Simulation summary

[TM] KYSeS (space group C2/m) (remark: doubtful): effective mass of electrons = 0.69 m_e
[PBEsol+DMFT] PdAu2In (space group F-43m): largest paramagnetic-state d-shell local moment at long times = 0.018 Bohr magnetons, largest instantaneous d-electron local moment = 0.634 Bohr magnetons, QP mass enhancement = 1.008
[GGA-PBEsol] SnSi3CGe3 (space group Pmm2) (remark: doubtful: the gap is so narrow that the bands may be crossed or inverted): computed bandgap = 0.1 eV
[PET-MAD-S 1.6 (machine-learned potential)] Hg3STeSe (space group P2_1): polycrystalline transverse sound velocity = 1.315 km/s, Debye temperature from elastic wave velocities = 141.6 K